Calculated properties

When C at the Σ19 (116) symmetric tilt grain boundary about [1-10] in bcc W (Γ = 1/0.62 atoms/nm²) is calculated with DFT (r2SCAN) (remark: not checked against measurements; the host has moments that may be an artifact), the segregation energy to the free surface from an interstitial site in bulk tungsten, solute left where cleavage leaves it (negative if bound) is -3.10 eV.